Calculated properties

MACE-MPA-0 (machine-learned potential) predicts that Co3PdMn2 (space group P3m1) (remark: without LO-TO splitting) has an ω_max(Γ) of 224 cm^-1.
MACE-MPA-0 (machine-learned potential) predicts that Cd4SbB3O10 (space group Cm) (remark: without LO-TO splitting) has an ω_max(Γ) of 1292 cm^-1.
PET-OMat-S (machine-learned potential) gives AuMnSb (space group I4̄m2, #119) a formation energy from the elements of 0.02 eV/atom.
optB88-vdW predicts that K₂BiCPO₇ (space group P2₁/m, #11) (uniaxial [100] strain of +4.5%, laterally clamped) (remark: doubtful) has an effective mass of electrons of 1.44 m_0.
DFT (PBE) gives RuCo3Si4 (space group R3) (+1% biaxial strain in the (0001) plane) a lattice constant a of 6.446 Å, a cell parameter along the c axis of 7.810 Å, a ρ of 6.917 g/cm3, an average nearest-neighbor distance ⟨dNN⟩ of 2.326 Å, a shortest Co nearest-neighbour distance of 2.303 Å and a distance from cobalt to the furthest atom in its first coordination sphere of 2.828 Å.
RPBE gives CaPdCl6 (space group R-3) a volume per atom of 26.1 A^3/atom.
revPBE+D3(BJ) predicts that Sn₃C₂Ge (space group P3m1, #156) has a volume per atom of 19.8 A^3/atom.
HSE06@PBE gives Li₆PAs (space group P6̄m2, #187) (under biaxial strain of +4.5% in the (101̄0) plane, other dimensions fixed) a computed direct gap Eg,dir of 2.137 eV.
DFT (PBE) predicts that Ag₂Pb (space group Fm3̄m, #225) (remark: without LO-TO splitting) has an ω_max(Γ) of 115 cm^-1.
MACE-MPA-0 (machine-learned potential) predicts that spinel tricobalt tetraselenide (space group Fd3̄m, #227) has an incompressibility of 100 GPa.
DFT (PBEsol) gives K2PtH4 (space group I4/mmm) (-2.4% uniaxial strain along [100], other dimensions held) an average nearest-neighbor distance ⟨dNN⟩ of 1.974 Å, a shortest K nearest-neighbour distance of 2.781 Å and a distance from potassium to the furthest atom in its first coordination sphere of 2.794 Å.
DFT (PBE) gives PdIr (space group R3̄m, #166) ((0001) in-plane biaxial strain of -1.2%) a volume per atom of 14.6 A^3/atom.
Experimentally, unstrained CsTlCl3 (perovskite) has an optical gap of 2.5 eV (approximate value). DFT (LDA) gives cubic cesium thallium trichloride (space group Fm3̄m, #225) (+1.5% uniaxial deformation along [111]) a computed energy gap of 0.34 eV.
DFT (PBEsol) predicts that La₅ScO₉ (space group P3m1, #156) has a ρ of 6.465 g/cm3, an average nearest-neighbor distance ⟨dNN⟩ of 2.332 Å, a lattice constant a of 3.844 Å, a cell parameter along the c axis of 17.73 Å and a Sc-site bond length averaged over the 4 nearest neighbours of 2.182 Å.
PET-OMAD-S (machine-learned potential) predicts that Li3V3S5Se (space group Cm) (-0.75% biaxial strain in the (001) plane) has an E(ε) − E(0) of 0.789 meV atom⁻¹ and an average of the two in-plane principal stresses (tension taken as positive) of -1.180 GPa.
DFT (PBE) gives CsTiCl₃ (cesium titanium trichloride) (space group P6₃/mmc, #194) (under biaxial strain of -1.5% in the (0001) plane, other dimensions fixed) an average nearest-neighbor distance ⟨dNN⟩ of 2.738 Å, a shortest Cs nearest-neighbour distance of 3.622 Å and a distance from cesium to the furthest atom in its first coordination sphere of 3.764 Å.
In the lab, CdS (P63mc) shows a bulk modulus of 59 GPa. PET-MAD-S 1.6 (machine-learned potential) gives greenockite (cadmium sulfide) an incompressibility of 61 GPa.
DFT (PBEsol) gives LaZn2GaAs (space group P4/nmm) a computed energy gap of 0.00 eV.
DFT (PBEsol) gives a 2D slab of Sn₂STe an EA of 3.64 eV.
SCAN gives TiNbRu2 (space group Pmma) a computed energy gap of 0.00 eV.
PET-MAD-S 1.6 (machine-learned potential) predicts that NbW₆ (space group Fmmm, #69) (-2% uniaxial deformation along [100]) has a volume per atom of 16.1 A^3/atom.
In experiments on SnO2 (P42/mnm), the band gap is 3.6 eV (tetragonal). DFT (r2SCAN) gives rutile SnO2 (space group P42/mnm) a computed energy gap of 1.73 eV.
DFT (LDA) gives IrHf2NbO8 (space group Cmm2) (+2.4% uniaxial strain along [100], other dimensions held) a direction-averaged hole mass mh (harmonic mean) of 1.452 m_0, an E(ε) − E(0) of 9.570 meV atom⁻¹ and an axial stress under uniaxial loading (tensile positive) of 11.11 GPa.
DFT (PBE) gives HfSnO4 (space group Cmmm) (remark: without LO-TO splitting) an ω_max(Γ) of 724 cm^-1.
GFN1-xTB (tight binding) predicts that SnGe₃ (space group P4̄m2, #115) (under biaxial strain of +2% in the (100) plane, other dimensions fixed) (remark: without LO-TO splitting) has an ω_max(Γ) of 216 cm^-1.
PET-OMAD-S (machine-learned potential) gives Ge₂SeTe (space group R3̄m, #166) (remark: without LO-TO splitting) an ω_max(Γ) of 165 cm^-1.
DFT (PBE) gives Al₃Ga₂N₅ (space group R3̄m, #166) an effective mass of electrons of 0.35 m_0.
r2SCAN+rVV10 predicts that InGa₅S₆ (space group Cm, #8) (using the InGa₅Se₆ cell parameters) has a computed direct gap Eg,dir of 1.233 eV.
r2SCAN+rVV10 gives a 2D slab of TiSe₂ (titanium diselenide) (using the GeSe₂ cell parameters) an E_vac − EF of 5.43 eV.
DFT (PBEsol) predicts that Zr2Nb2Si3Ge (space group Pm) (remark: doubtful: the average over energy may be far from the value at the Fermi level itself, and can even change the other way) has a density of states within about 0.2 eV of the Fermi energy of 0.484 states/eV per atom.
In the lab, Si (Fd-3m) shows a Poisson's ratio of 0.279. DFT (PBEsol) predicts that Si (silicon) (space group Pm3̄m, #221) has a C44 of 9.97 GPa and a Poisson's ratio νH in the Hill approximation of 0.389.
DFT (PBE) gives GaAl₂As₃ (space group Imm2, #44) a lowest zone-center optical phonon frequency (negative if imaginary) of 83.23 cm^-1.